Calculated properties

r2SCAN+rVV10 gives the etch step (*O)Si(CH3)3 + H2O(g) → *OH + Si(CH3)3(OH)(g) (H2O breaking the last Si-O back bond) on SiO2(101) surface in the α-cristobalite phase with a silanol number of 4.9 OH/nm² (single silanols) (simulation cell of 1.63 nm²) a change in zero-point energy from the adsorbed reactant to the transition state of -0.03 eV, a change in zero-point energy from the separated reactants to the transition state of 0.10 eV, a zero-point energy term in the adsorption energy of the pre-reaction complex of 0.13 eV and a ZPE correction to the reaction energy (separated reactants → separated products) of 0.03 eV.